First-principles data

formula	space group	theory	spectral position of the reflectivity minimum [nm]	reflectivity at the bottom of the spectral dip [%]
KHg	P-1	DFT-r2SCAN	460	9
AlGaLa	Pnma	DFT-r2SCAN	610	54
Ga<sub>2</sub>Mo<sub>3</sub>NbC<sub>2</sub>	P3m1	DFT-r2SCAN	540	44
InBa<sub>3</sub>Te<sub>2</sub>O<sub>9</sub>	P-3m1	DFT-r2SCAN	490	9
SrGa2Al2	I4/mmm	DFT-r2SCAN	720	47
AuCa<sub>3</sub>N	Pnma	DFT-r2SCAN	580	12
Al<sub>3</sub>Ag<sub>2</sub>Eu	P6/mmm	DFT-r2SCAN	450	53
AgTe2Se3	I4/mmm	r²SCAN+rVV10	570	74
CoTiB	P-62m	DFT-r2SCAN	630	52
ZrHfMg	P4/nmm	DFT-r2SCAN	420	51
Y<sub>8</sub>Si<sub>11</sub>	Imm2	DFT-r2SCAN	420	44
Au<sub>2</sub>Ba<sub>3</sub>Sb<sub>2</sub>	C2/m	r²SCAN+rVV10	690	30
NbNi4Au	F-43m	DFT-r2SCAN	580	55
LaFeNi2	R-3m	DFT-r2SCAN	620	54
HfZr2Ru3	P4/mmm	DFT-r2SCAN	440	48
Ta2Rh9Cu	P4/mmm	DFT-r2SCAN	520	59
SnAg<sub>2</sub>AsTe<sub>4</sub>	P2/m	r²SCAN+rVV10	500	62
Al<sub>3</sub>Zr<sub>5</sub>C	P6<sub>3</sub>/mcm	DFT-r2SCAN	550	50
In<sub>3</sub>AgHf<sub>2</sub>	P4/mmm	DFT-r2SCAN	490	51
vanadium phosphide	Pnma	DFT-r2SCAN	400	40
SnGaPd	F-43m	DFT-r2SCAN	670	53
Sc<sub>6</sub>PtSe<sub>5</sub>	C2/m	DFT-r2SCAN	400	15
YTaN2	P63/mmc	DFT-r2SCAN	570	47
Au<sub>4</sub>CuMg<sub>2</sub>Y	R-3m	DFT-r2SCAN	420	53